ZrGa2Ge in P4/mmm
functional: PBEsol
average DOS within approximately ±0.2 eV of the Fermi level: 0.447 states/eV per atom
modulus of rigidity (Hill average): 35.55 GPa
VRH Young's modulus: 95.82 GPa
elastic constant C11: 137.2 GPa
elastic constant C12: 86.64 GPa
elastic constant C13: 92.31 GPa

Ni2B (dinickel boride) in I4/mcm, #140, uniaxial [001] strain of +2.4%
functional: AM05
average DOS within approximately ±0.2 eV of the Fermi level: 0.592 states/eV per atom

ZnAg2Ni2 in I4/mmm, #139
functional: PBEsol
average DOS within approximately ±0.2 eV of the Fermi level: 0.397 states/eV per atom
modulus of rigidity (Hill average): 51.05 GPa
VRH Young's modulus: 137.8 GPa
elastic constant C11: 215.9 GPa
elastic constant C12: 102.4 GPa
elastic constant C13: 141.1 GPa

Hf2SnSb3 in P-4m2
functional: LDA
average DOS within approximately ±0.2 eV of the Fermi level: 0.337 states/eV per atom